First-principles data

Within r²SCAN+rVV10, monoclinic Pt6Si5(001) with an orthorhombic Y3Ge4(001) overlayer is found to have a work of separation of 2.69 J m⁻², a shortest interatomic distance across the interface of 2.42 Å and a work function difference (Y3Ge4 minus Pt6Si5) of -2.21 eV. the 4H SiC(10-10)/rutile-type CoF2(110) interface was studied in r²SCAN+rVV10 with HSE06 band edges, where its valence-band offset (SiC minus CoF2) equals 1.57 eV and its conduction-band offset (SiC minus CoF2) equals -0.253 eV. F-43m GaN(100) on I4/mmm Rb2CaH4(001) was studied in r²SCAN+rVV10, where its work of separation equals 1.79 J m⁻², its shortest interatomic distance across the interface equals 1.69 Å and its interface dipole equals 3.22 eV. Within r²SCAN+rVV10 with HSE06 band edges, the pyrochlore La2Sn2O7(100)/cubic GaP(100) interface is found to have a valence-band offset (La2Sn2O7 minus GaP) of -2.91 eV and a conduction-band offset (La2Sn2O7 minus GaP) of -0.685 eV. Within r²SCAN, KNbF6 (P42/mcm) is found to have an E_form of -3.4 eV atom⁻¹. the InAs0.25P0.75/In0.875Ga0.125As0.5P0.5 heterojunction, pseudomorphic on InAs0.25P0.75(001) was studied in HSE06 + SOC, where its conduction-band offset (In0.875Ga0.125As0.5P0.5 minus InAs0.25P0.75) equals -0.112 eV, its valence-band offset (InAs0.25P0.75 minus In0.875Ga0.125As0.5P0.5) equals -0.114 eV, its calculated bandgap of InAs0.25P0.75 equals 1.08 eV and its calculated bandgap of In0.875Ga0.125As0.5P0.5 equals 0.855 eV. the AlAs/AlAs0.5Sb0.5 heterojunction, pseudomorphic on AlAs0.75Sb0.25(001) was studied in HSE06 + SOC, where its conduction-band offset (AlAs0.5Sb0.5 minus AlAs) equals 0.188 eV, its valence-band offset (AlAs minus AlAs0.5Sb0.5) equals -0.563 eV, its calculated bandgap of AlAs equals 1.79 eV and its calculated bandgap of AlAs0.5Sb0.5 equals 1.42 eV. Within r²SCAN+rVV10 with HSE06 band edges, monolayer WSSe (Se side down) on Ru(0001) (remark: this method failed a lab check: a barrier's change between two contacts, against spectra) is found to have an n-type Schottky barrier height of 0.986 eV and a p-type Schottky barrier height of 0.944 eV.